First-principles data

Crystal; System; Method; Remark; Result
Si(100)-(2×1), with one OH and one H on each dimer, and every OH on the same side of the row; band of the bend of OH bonded to Hf and Si (one mode per cell) at the reacting site after the step O-H* + HfCl4 → O-HfCl3* + HCl, 1.2 nm² cell; r2SCAN+rVV10; the product may have lower forms; "ω_harm 1062 cm-1; ω_harm (D in place of H) 784 cm-1"
OH-terminated α-cristobalite SiO2(101) with 4.9 single Si-OH groups per nm²; band of the O-H stretch of OH bonded to Si (2 modes per cell) at the reacting site before the step O-H* + Hf(NEtMe)4 → O-Hf(NEtMe)3* + HNEtMe, lateral cell size 1.6 nm²; rev-vdW-DF2; such values missed their lab check in r2SCAN+rVV10; ω_harm (intensity-weighted mean) 3622 cm-1